Simulation summary

According to r²SCAN, tetragonal GaAl<sub>2</sub>N<sub>3</sub> (gallium aluminum nitride) in I-4m2, #119 has a volume of 11 Å³/atom.